Computed values

Crystal & Space group & Theory & Lowest zone-center optical phonon frequency (negative if imaginary) [cm⁻¹] \\
\hline
As1 Ca1 Li1 & P4/nmm & MACE-MPA-0+D3(BJ) (machine-learned potential) & 100.6 \\